Simulation summary

ωB97M-V//ωB97X-D3(BJ) predicts that gaseous IrCp(py) (name: (cyclopentadienyl)(pyridine)iridium) (remark: the ion is at best metastable) has a C 2p share of the extra electron's orbital in the rearranged anion of 79 %, a Ir 5d share of the extra electron's orbital in the rearranged anion of 19 % and a root-mean-square radius of the extra electron's orbital in the rearranged anion of 2.3 Å.

r2SCAN+rVV10 gives phenylphosphonic acid adsorbed on clean Ru(0001) (supercell area of 1.01 nm²) a change in the cell's dipole moment on adsorption (positive if its positive end points outward) of 0.72 e Å, a change in work function on adsorption of -1.32 eV, a zero-point correction to the adsorption energy of -0.11 eV and a harmonic entropy of adsorption (250 °C, 1 bar) of -219 J/(mol K).